Simulation summary

amorphous Si3N4 surface with 4.3 NH2 and 4.3 NH groups per nm², surface N atom (bonded to 4 Si; 4.0 Å below the adsorbate-free surface's top heavy atom) beside reacted NF3 (split into N2 (with N from the slab, with no bond to the surface), 2 × F (on Si) and HF (with H from the slab, with no bond to the surface)), coverage 0.86 per nm² by PBEsol ΔSCF on r²SCAN+rVV10 geometries (remark: its lab check passed, but had no case like this; one small patch, and a learned potential made the glass; the surface is metastable, as it has a lower form; other products may be lower) => N 1s core-electron binding energy (CEBE) from the adsorbate-free substrate's vacuum level on a scale anchored to one measured line 401.95 eV, N 1s BE shift from the substrate signal 0.78 eV
dehydrated amorphous SiO2 with strained, exposed Si sites and 1.4 free OH/nm², N atom (bonded to N and C, and to Si of the surface) of intact adsorbed benzotriazole, coverage 0.69 per nm² by HSE06 ΔSCF on r²SCAN+rVV10 geometries (remark: its lab check passed, but had no case like this; one small patch, and a learned potential made the glass; the surface is metastable, as it has a lower form) => N 1s core-electron binding energy (CEBE) from the adsorbate-free substrate's vacuum level on a scale anchored to one measured line 407.73 eV